Calculated properties

| formula | symmetry | functional | calculated smallest direct band-gap energy Eg,dir [eV] |
|---|---|---|---|
| Cs2HgP4O12 | I-4 | HSE | 5.09 |